Simulation summary

compound  symmetry  system  functional  result
Ga3Al3N4P2  Cm  -  vdW-DF-C09  D(E) averaged from about 0.4 eV below to about 0.4 eV above E_F 0.035 states/eV per atom
Ta-Cu-Al compound TaCuAl  Amm2  -  AM05  D(E) averaged from about 0.4 eV below to about 0.4 eV above E_F 0.575 states/eV per atom
ordered In0.5Ga0.5S  P4/mmm  -  PET-OMAD-S (machine-learned potential)  volume 19.9 Å^3/atom
ordered Sn0.5Si0.5O2  Cmmm  +1.5% (010) biaxial strain, out-of-plane dimension fixed  PBEsol  directionally averaged hole effective mass (harmonic mean) 1.357 m_0